DFT results

compound, space group, system, theory, ionization potential [eV]
CaPtO3, Cmcm, "(001) surface, ending in O over Pt, from the bulk band edges", DFT-r2SCAN, 6.69
spinel manganese ferrite, -, "(100) face, top layer half a plane of Mn, then 2 O, from the bulk band edges", r2SCAN+U, 4.99
NiAl2O4, P4122, "(001) surface, ending in half a plane of Al over NiAlO4, from the bulk band edges", DFT-HSE06, 6.99
Ag2S2O7, P-1, "(010) surface, ending in O over O, from the bulk band edges", DFT-r2SCAN, 7.37
Ba2YCu5S6, No. 12, "(100) face, top layer Ba, then S, from the bulk band edges", DFT-r2SCAN, 2.48
HgC4N3H5Cl2, P21/m, "(011) surface, ending in H (out of NH2) over HCl (out of HCl2), 2 C (out of C3N), HgCNH (out of HgC2N2H2), CN (out of C3N), 2 Cl (out of HCl2), NH (out of NH2) and H, from the bulk band edges", r2SCAN+rVV10, 5.87
Ni3Sn(PO4)4, Pm, "(10-1) surface, ending in half a plane of O over NiO, from the bulk band edges", DFT-HSE06, 9.00
2H-silver ferrite, No. 194, "(11-20) face, top layer half a plane of AgFeO2, then AgFeO2, from the bulk band edges", r2SCAN+U, 5.35